* LaLu$_{3}$S$_{6}$ (space group P2$_{1}$/m, #11), temperature: 300, mass of: Lu, mass: 138.9: Boltzmann equation in r2SCAN, with Lu's mass set to 138.9 average lattice thermal conductivity at 300 K (BTE, r2SCAN) with the atomic mass of one element changed 3.57 W/m·K, maximum directional κ$_{L}$ at 300 K from the r2SCAN phonon Boltzmann transport equation with one element's mass modified 4.54 W/m·K, smallest principal component of the lattice thermal conductivity tensor at 300 K from the Boltzmann transport equation with r²SCAN and a modified mass for one element 2.56 W/m·K, lattice thermal conductivity anisotropy κ$_{max}$/κ$_{min}$ at 300 K with one element's mass changed (BTE, r2SCAN) 1.77, isotopically pure average lattice thermal conductivity at 300 K (r2SCAN, BTE, one element's mass changed) 3.57 W/m·K, mean relative phonon linewidth at 300 K (BTE, r2SCAN, one element's mass changed) 1.64 %
* (01$\bar{1}$2)-oriented YMg$_{2}$Cr$_{3}$S$_{8}$ surface (space group R$\bar{3}$m, #166): r2SCAN surface energy 0.64 J/m2
* Ho$_{4}$GaSe$_{3}$ (space group Pm$\bar{3}$m, #221): r2SCAN+rVV10, for the best-conducting or the mean polarisation (remark: above a zero of ε1 at 0.71 eV that is too damped to count) lowest plasmon energy (best-conducting or mean polarization) 15.80 eV
* Y$_{3}$ZnS$_{2}$ (space group Immm, #71): r2SCAN with the coupling to phonons r2SCAN electronic specific heat coefficient γ, including any spin-orbit correction 7.91 mJ/(mol K²)
* Ag$_{2}$GaCrO$_{4}$ (space group P2/m, #10): r2SCAN+U cell volume per atom 12.0 Å³/atom
* HgCd$_{2}$Se$_{3}$ (space group Imm2, #44): r2SCAN+rVV10 theoretical density 6.41 g cm⁻³, ΔE vs. competing phases 12 meV per atom, E$_{coh}$ 2.47 eV/atom
* Y$_{3}$AlS$_{6}$ (space group Cmc2$_{1}$, #36): r2SCAN shear modulus μ 33 GPa, tensile modulus 85 GPa
* (102)-oriented AgCd$_{2}$InS$_{4}$ surface (space group I$\bar{4}$2m, #121): r2SCAN+rVV10 surface energy 0.60 J/m2